compound & case & functional & remark & result \\
\hline
clean W(110) & reaction Hf(NMe2)4 → Hf(NMe2)3* + NMe2* (Hf(NMe2)4 = tetrakis(dimethylamido)hafnium) at a full inhibitor layer of isopropanol (bound by iPrOH → C3H7O* + ½ H2; 4.0 per nm²), less one molecule per cell,, supercell area of 1.48 nm² & r2SCAN+rVV10 & not checked against measurements; the inhibitors move aside, over an unknown barrier & apparent barrier (transition state vs. separated reactants) 0.74 eV; activation barrier from the adsorbed state 1.46 eV; change in transition-state energy due to the inhibitor (inhibited − uninhibited, most favorable site on each) 4.32 eV \\
elementary step *CH + *O → *C + *OH over Co(0001) & - & harmonic transition-state theory on optB88-vdW//rev-vdW-DF2 & the same calculation in rev-vdW-DF2 missed its lab check on barriers & common logarithm of the rate constant of the forward reaction in s⁻¹ per site, at 200 °C and unit coverages -3.8; common logarithm of the rate constant of the forward reaction in s⁻¹ per site, at 300 °C and unit coverages -0.8; common logarithm of the rate constant of the forward reaction in s⁻¹ per site, at 400 °C and unit coverages 1.3; log10 of the reverse reaction rate per site in s⁻¹ at unit coverages and 300 °C 4.6 \\
Lu-substituted wurtzite Al0.67Sc0.33N (12.5% cation-site substitution) & zero stress, one Al26Sc16Lu6N48 special quasirandom structure (SQS), single-domain & HSE06 & not checked against measurements & stress-form piezoelectric constant (e33) 2.95 C m⁻²; stress-form piezoelectric constant (e31) -0.79 C m⁻²; stress-form piezoelectric constant (e15) -0.19 C m⁻²; e31,f piezoelectric coefficient of a substrate-clamped film -3.08 C m⁻² \\
single Mo adatom on clean NiSi(010) (Pnma setting with b as the shortest axis) & - & r2SCAN+rVV10 & this method missed its lab check on barriers; probably depends on the cell's size; the thin slab distorts; the surface is metastable, as it has a lower form & hopping diffusion barrier along the second easiest direction 2.716 eV \\
reaction Ru(PH3)(g) + e⁻ → Ru⁻(g) + PH3(g) & - & ωB97M-V//ωB97X-D3(BJ) & not checked against measurements; a species has a lower, rearranged form; an atom's spin-orbit lowering may be too small & thermochemical onset at 0 K 0.31 eV \\
amorphous phase of In-Ga-Zn-O with 10:1:1 cation stoichiometry & Ga atom (bonded to 5 O; to 4 O without the defect; 3.88 Å from the defect) at interstitial H (charge -1; as a hydroxyl; nearest metals In at 2.4 Å, In at 2.5 Å, In at 2.5 Å, In at 2.6 Å and In at 3.1 Å) & HSE06 on r2SCAN geometries & such values missed their lab check; a learned potential made the glass; it may ionize in a larger cell; metals trap two of the electrons, and in HSE06 such forms are almost never as stable as charge +1; includes a lasting rearrangement of the glass & C_Q (e²qQ/h) of ⁷¹Ga 20.0 MHz \\
polar dissociation of an isolated OsO3 molecule to OsO2⁺ and O⁻ by electron impact & - & PBE0-D3(BJ)//ωB97X-D3(BJ) & not checked against measurements & thermochemical onset at 0 K 14.59 eV \\
reaction of H2O with Ge(OH)(SiH3)3 in water to give Ge(OH)2(SiH3)2 and SiH4 & 1 M undissociated species in pure water, implicit solvent only & DLPNO-CCSD(T)/CBS//B3LYP-D4 plus ωB97M-V/SMD solvation & checked against only a few measurements & change in Gibbs energy on reaction at 25 °C -18.8 kJ/mol \\